Calculated properties

pristine W(110), O atom (bonded to C and Si, and to 2 W of the surface) of intact adsorbed Si(OEt)4, coverage 0.88 × 10¹⁴ cm⁻² by r2SCAN ΔSCF on r2SCAN+rVV10 geometries (remark: not checked against measurements; partly dissociated, with a bond stretched by over 18%; at best metastable, as a reacted form is lower) → core-level O 1s binding-energy shift (relative to O bonded to C and Si in gaseous Si(OEt)4, after adding the adsorbate-free surface's work function) -0.44 eV, initial-state part of the O 1s shift (relative to O bonded to C and Si in gaseous Si(OEt)4, after adding the adsorbate-free surface's work function) 2.88 eV, final-state (screening) part of the O 1s shift (relative to O bonded to C and Si in gaseous Si(OEt)4, after adding the adsorbate-free surface's work function) -3.32 eV